| crystal | symmetry | case | method | lowest zone-center optical phonon frequency (negative if imaginary) [cm⁻¹] |
|---|---|---|---|---|
| L12 MnPd₃ | Pm3̄m, No. 221 | - | DFT-r2SCAN | 140.5 |
| PbCd₂ZnSe₄ | Pm, No. 6 | - | DFT-HSE06 | 22.36 |
| Sr₃SeTe₂ | P3̄m1, No. 164 | - | DFT (LDA) | 70.03 |
| ScSbSe | I4/mmm, No. 139 | same cell size and shape as ScAsSe | DFT-HSE06 | -33.06 |